DFT results

CaMg2Au2 (I4/mmm, tetragonal), In on the Mg site, 1 in 10 / HSE / N(E) within ~0.4 eV of EF 0.376 states/eV per atom
Ni3CuAl4 (Pmmm, orthorhombic), Co on the Cu site, 1 in 4 / GGA-PBEsol / N(E) within ~0.4 eV of EF 0.391 states/eV per atom
Ti2Ni (Fd-3m, cubic), Pt on the Ni site, 1 in 8 / HSE03 / N(E) within ~0.4 eV of EF 0.678 states/eV per atom
Hf3Ge2 (P4/mbm, tetragonal), W on the Hf site (6-fold site), 1 in 18 / r2SCAN+SOC / N(E) within ~0.4 eV of EF 0.558 states/eV per atom
AgAl (C2/m, monoclinic), neutral missing Al atom (next to 4 Ag and 8 Al), 24-atom cell / GGA-PBEsol / N(E) within ~0.4 eV of EF 0.306 states/eV per atom
Au4Ag2Li2Cd (C2/m, monoclinic) / HISS / N(E) within ~0.4 eV of EF 0.224 states/eV per atom / mixing energy relative to Au4Ag2Li3 and Au4Ag2Cd3 in the C2/m structure -10.41 meV per atom
MgZrPd2 (P4/mmm, tetragonal), neutral missing Pd atom, 32-atom cell / HSE / N(E) within ~0.4 eV of EF 0.537 states/eV per atom
PdAu2In (P4/mmm, tetragonal), Hg on the Au site, 1 in 16 / r²SCAN / N(E) within ~0.4 eV of EF 0.388 states/eV per atom
tetragonal ZnV2O4, Pd on the Zn site, 1 in 4 / DFT-LDA (remark: not the ground state) / N(E) within ~0.4 eV of EF 0.716 states/eV per atom / spin polarisation in the vicinity of the Fermi level 71.64 % / total spin moment per cell 13.27 Bohr magnetons / maximum spin magnetic moment on a single atom 1.624 Bohr magnetons
Sn8Ge4Pb3Si (Pm) / DFT-LDA / N(E) within ~0.4 eV of EF 0.151 states/eV per atom
Al5GaP2As4 (C2, monoclinic) / HSE / N(E) within ~0.4 eV of EF 0.309 states/eV per atom / mixing energy relative to Al3PAs2 and Ga3PAs2 in the Immm structure 6.864 meV per atom
Pd2P (Fm-3m, cubic) / r2SCAN+SOC / N(E) within ~0.4 eV of EF 0.643 states/eV per atom
Sr2TaNbO6 (Fm-3m, cubic) / HSEsol / N(E) within ~0.4 eV of EF 0.219 states/eV per atom
La2YRh4Sb3 (P-4m2, tetragonal), neutral O interstitial, 30-atom cell / AM05 / N(E) within ~0.4 eV of EF 0.668 states/eV per atom
Ca2Co3O8 (C2/m, monoclinic), N on the O site (site 1 of 3), 1 in 16 / HSE12s / N(E) within ~0.4 eV of EF 0.000 states/eV per atom / total spin moment per cell 7 Bohr magnetons / maximum spin magnetic moment on a single atom 1.068 Bohr magnetons
Sr5Bi3O (Fmmm, orthorhombic) / GGA-PBEsol (remark: doubtful: the cell's symmetry or starting geometry may have kept it from a lower structure) / N(E) within ~0.4 eV of EF 0.265 states/eV per atom
WPt6Ag (P4/mmm) / optB88-vdW / N(E) within ~0.4 eV of EF 0.727 states/eV per atom
W3GeSi5 (Fmm2, orthorhombic), neutral Ge antisite on the W site (next to 3 Ge and 7 Si), 27-atom cell / r2SCAN+D3(BJ) / N(E) within ~0.4 eV of EF 0.210 states/eV per atom
Sc5SiTe5 (P-1), neutral Sc-on-Te antisite (site 1 of 3), 33-atom cell / HSE03 / N(E) within ~0.4 eV of EF 0.401 states/eV per atom
Sc4SnBiN2 (P-6m2, hexagonal), P on the N site, 1 in 8 / r²SCAN / N(E) within ~0.4 eV of EF 0.432 states/eV per atom
Hf8Si (I4/mmm) / OFR2 / N(E) within ~0.4 eV of EF 1.007 states/eV per atom
SrGaSi (P-6m2, hexagonal) / MS-B86bl / N(E) within ~0.4 eV of EF 0.348 states/eV per atom
TaNbC2 (R-3m, rhombohedral) / vdW-DF-cx / N(E) within ~0.4 eV of EF 0.353 states/eV per atom
Ca6Zn5Sn (Immm, orthorhombic) / rVV10 / N(E) within ~0.4 eV of EF 0.568 states/eV per atom